Simulation summary

BiLaCs2Se4 [P2/m]; TPSSh; calculated band-gap energy 2.29 eV
GaInBa6O10 [I-42m], +3% (001) biaxial strain, out-of-plane dimension fixed; HSE06; calculated band-gap energy 0.00 eV
AlZnB4 [Immm]; PBEsol; calculated band-gap energy 0.00 eV
Al4GeHfO10 [Amm2], at 2.5 gigapascals; HSE06; calculated band-gap energy 6.03 eV
Mo2Ta2S7Se [P3m1]; r²SCAN; calculated band-gap energy 0.00 eV
MoSi2 [P6_222], keeping the CrSi2 lattice; HSE06; calculated band-gap energy 0.46 eV
half-Heusler ScAuSn [F-43m]; HSE06; calculated band-gap energy 0.31 eV
MgY3C [Pm-3m]; HISS; calculated band-gap energy 0.00 eV
VAgF6 [C2/m], uniaxial [010] strain of -1%; HSE06; calculated band-gap energy 2.11 eV
CoTe [P6_3/mmc]; HSE06; calculated band-gap energy 0.00 eV
Sc2NiAl [Pmm2]; SCAN+rVV10; calculated band-gap energy 0.00 eV
Cu3Li [Pm-3m]; TM; calculated band-gap energy 0.00 eV